Calculated properties

MoPt [P4/mmm], (101) surface, d_slab = 4.5 Å
functional: PBEsol+DMFT
largest persistent d-electron local moment in the paramagnet: 0.208 Bohr magnetons
largest instantaneous d-shell magnetic moment: 1.824 Bohr magnetons
m*/m_band: 1.132

ScCoTiSi2 [C2/m], neutral Si-site vacancy (3-fold site), 30-atom host supercell
functional: HSE
density of electronic states g(E) within roughly 0.4 eV on either side of the Fermi level: 0.434 states/eV per atom

AlSb [P4_2/mnm], (100) surface, d_slab = 7.5 Å
functional: GGA-PBEsol
electron affinity χ: 4.57 eV
experiment: AlSb (zincblende, F-43m): electron affinity = 3.65 eV

YNbN2 [P6_3/mmc]
functional: LDA
density of electronic states g(E) within roughly 0.2 eV on either side of the Fermi level: 0.015 states/eV per atom

Ti3Nb3Ir2 [Pmm2]
functional: optB88-vdW
density of electronic states g(E) within roughly 0.4 eV on either side of the Fermi level: 0.916 states/eV per atom

FeCl4 [Cmmm], neutral Fe self-interstitial, 30-atom host supercell
functional: BEEF-vdW
remark: doubtful: the moment doesn't fit the electron count, so bands are partly filled on this k-mesh
net μ_spin per cell: 4.743 Bohr magnetons
maximum site-projected spin moment: 3.772 Bohr magnetons

TaW4N5 [Cm], neutral interstitial O, 30-atom supercell, elemental reference states
functional: LDA
remark: doubtful: it includes the strain energy of another functional's geometry
formation energy: 2.46 eV

Sr8Ca [I4/mmm], (101) surface, 10.6 Å film
functional: PET-OMat-S (machine-learned potential)
specific surface energy: 0.34 J m-2

MgScNi [P4/mmm], neutral Ni-site vacancy, 24-atom supercell, elemental reference states
functional: LDA
remark: doubtful: it includes the strain energy of another functional's geometry
formation energy: 1.12 eV

Ti3IrO [Cmcm], Mn on the Ir site, site fraction 1/6
functional: r²SCAN
ΔE_sub: 1.74 eV

TaW2MoP4 [P-6m2]
functional: HSE
computed bandgap: 0.00 eV

CaCu2Sb2O4Se2 [I4/mmm], neutral Cu-site vacancy, 44-atom supercell, elemental reference states
functional: MACE-MPA-0 (machine-learned potential)
remark: doubtful: it includes the strain energy of another functional's geometry
formation energy: 0.68 eV